Calculated properties

Within r²SCAN+rVV10, the reaction [C5H7O2]* + Hf(MeCp)2Me(OMe) → Me* + [C5H7O2]Hf(MeCp)2(OMe) (Hf(MeCp)2Me(OMe) = methoxo(methyl)bis(methylcyclopentadienyl)hafnium) at a full inhibitor layer of acetylacetone (enol) (bound by Hacac + NH2* → C5H7O2* + NH3; 3.4 per nm²), less one molecule per cell, on a-Si₃N₄ slab terminated by NH₂ (4.3 nm⁻²) and NH (4.3 nm⁻²) (in-plane cell area 1.16 nm²) (remark: not checked against measurements; its edge-sharing tetrahedra may be unusually reactive; one patch of a glass that a learned potential made; the slab has a lower form) is found to have a reaction energy before product desorption, relative to the separated reactants of -1.69 eV and an energy of the separated products relative to the separated reactants of -0.69 eV.